DFT results

Ge(100)-(2×1):H with one H on each dimer atom, etch step (*Ge)2(*GeH)GeH + N2O(g) → (*Ge)(*GeH)GeH-O-*Ge + N2(g) (N2O inserting O into the Ge-Ge back bond), 1.28 nm² cell by r2SCAN+rVV10 (remark: other bonds change too) -> length of the new Ge-O bond in the product (shorter of two) 1.78 Å, length of the new Ge-O bond in the product (longer of two) 1.79 Å
amorphous Si2N2O with 1.7 NH2, 3.4 OH and 3.4 NH per nm², reaction O-H* + Ge2H6 → O-GeH2(GeH3)* + H2, 1.18 nm² cell by r2SCAN+rVV10 (remark: its edge-sharing tetrahedra may be unusually reactive; one patch of a glass that a learned potential made; the slab has a lower form) -> length of the new Ge-O bond in the product 1.83 Å